DFT results

MS1 gives Ag1 Co4 (space group I4/m, #87) a DOS within ~0.2 eV of E_F of 0.708 states/eV per atom, a spin polarization P close to the Fermi level of -59.47 % and a maximum site-projected spin moment of 1.830 μ_B.